formula	case	functional	remark	shortest W–W bond length [Å]	W-W bond length (max) [Å]	W(surface)-C(adsorbate) bond distance [Å]	W(surface)-Mo(adsorbate) bond distance [Å]
pristine W(110)	surface W atom (bonded to 10 W, and to 2 C and Mo of the adsorbate; 0.1 Å above the adsorbate-free surface's top heavy atom) beside reacted Mo(CO)6 (split into C5MoO5 (on W) and CO (on W)), coverage 0.88 per nm²	r2SCAN+rVV10	other products may be lower	2.74	3.21	2.22	2.89